Compound; Symmetry; Theory; Enthalpy of formation [eV per atom]
RbPS3; Immm; r²SCAN; -0.84